Computed values

DFT (PBEsol) run on 1T''-niobium ditelluride finished: minimum distance between any two atoms = 2.665 angstrom